At the HSE06 level, AgLuMo2O8 in P-3m1 (at 10 GPa) shows a calculated smallest direct gap of 4.505 eV. In the lab, AgLuMo2O8 (scheelite-type, I41/a) at ambient pressure shows a band gap of 3.08 eV.
According to PBEsol+SOC, AgNdSeTe in R-3m has a net magnetic moment of 0.74 μB/atom.
At the r2SCAN+D3(BJ) level, O11Sc2Si4 in P-1 (under uniaxial strain of +0.8% in the [100] direction) shows a volume of 14.3 Å³/atom.
According to PBEsol, Ni3Pt4W2 in C2/m has a calculated band gap of 0.00 eV.
According to r2SCAN+SOC, BiIrTi6 in Pm-3 has a formation energy of -0.37 eV/atom.
At the PET-MAD-S 1.6+D3(BJ) (machine-learned potential) level, Cs2NaInBr6 in Fm-3m shows a longitudinal speed of sound in a polycrystal of 2.893 km/s, a transverse speed of sound in a polycrystal of 1.663 km/s and an elastic Debye temperature of 170.2 K.
According to LDA, Mn3Ni in I4/mmm has a net magnetic moment of 0.24 μB/atom.
According to WC, ordered In0.25Ga0.75P0.5Sb0.5 in I-4m2 (remark: doubtful: it includes the strain energy of another functional's geometry) has a formation energy of -0.14 eV/atom.